{"formula": "monoclinic Tl2Cu2HfS4(010) surface", "sg": "C2/m", "case": "7.4 Å film", "xc": "N12", "ionization potential [eV]": 4.85}